{"formula": "H_i near the a-Al2O3/1L-WSe2 interface", "case": "site 0.4 Å deep in the WSe2 monolayer from interface 2, bound to 1 O (charge +1) or to 1 Al (charge -1)", "xc": "TASK", "remark": "one site in one model; one charge is only metastable; includes a wider rearrangement of the stack; not converged with the cell's size; its depth differs with its charge; the same calculation in HSE06 missed its lab check", "thermodynamic charge transition level ε(+1/0) relative to the valence band maximum of monolayer WSe2 [eV]": 2.25}